Simulation summary

We ran r2SCAN on TiTa$_2$Al intermetallic (P4/mmm) and found that its reflection dip wavelength λ$_{dip}$ is 430 nm and its reflectivity at the dip wavelength is 51 %.

We ran r2SCAN on SrCa3Ni (Pm-3m) and found that its reflection dip wavelength λ$_{dip}$ is 550 nm and its reflectivity at the dip wavelength is 53 %.